Computed values

Mo(CO)₂(NO) on Mo(321) by r2SCAN+rVV10//rev-vdW-DF2 (remark: the same calculation in rev-vdW-DF2 missed its lab check; some starts fell apart, so it may be short-lived) → formation energy relative to Mo(s), CH₄(g), H₂O(g), NH₃(g) and H₂(g) 1.89 eV
cyclo[CH₂CH₂CHCHCH](ads) on Rh(211) by rev-vdW-DF2 (remark: this method missed its lab check) → E_f (vs. CH₄(g), H₂(g)) 3.11 eV
N occupying the oxygen site in underdense a-InGaZnO₄ (ρ = 4.75 g cm⁻³), O site, pre-defect bonds to In of 2.11/2.14/2.26 Å, EF = EC, vs. ½N₂ and ½O₂ by HSE (remark: a learned potential made the glass; not checked against measurements, and a related check on crystals missed; one site in one model) → energy of formation for charge state +1 5.56 eV, energy of formation for charge state -1 3.85 eV
CHCHC on Ru(101̄5) by optB88-vdW//rev-vdW-DF2 (remark: the same calculation in rev-vdW-DF2 missed its lab check) → E_f (vs. CH₄(g), H₂(g)) 2.18 eV
BF on Ir(211) by r2SCAN+rVV10//rev-vdW-DF2 (remark: the same calculation in rev-vdW-DF2 missed its lab check) → formation energy referenced to gas-phase BH₃, HF and H₂ -3.83 eV